Simulation summary

crystal & space group & case & functional & mean distance from O to 2 Si neighbours (for the defect's O, 64-site cell, one k-point) [Å] \\
\hline
diamond cubic Si & Fd-3m & interstitial O, charge 0, C2 symmetry & PBEsol at r2SCAN's lattice & 1.635 \\